Calculations on an added cobalt atom in amorphous SiOₓ at x = 1.75 (Fermi level in the centre of the gap) with HSE06 on r²SCAN geometries (remark: not checked against measurements; the glass is a bond-switching model) yield a most stable charge state of 1 e.
Calculations on interstitial Mo in amorphous Y₂Si₂O₇ (Fermi level in the centre of the gap) with r²SCAN+rVV10 on r²SCAN geometries (remark: not checked against measurements; a learned potential made the glass) yield a most stable charge state of 3 e.
With r2SCAN, we obtain for an extra Y atom in hydrogenated amorphous carbon (a-C:H) with 36% H (Fermi level at mid-gap) (remark: not checked against measurements; the glass is a bond-switching model; the cell was lower at charge 0, which isn't counted; an electronic state is unsure) a most stable charge state of 1 e.
Calculations on an extra Li atom in amorphous TeO2 (Fermi level at mid-gap) with DD-PBE0 on r²SCAN geometries (remark: not checked against measurements; a learned potential made the glass) yield a most stable charge state of 1 e.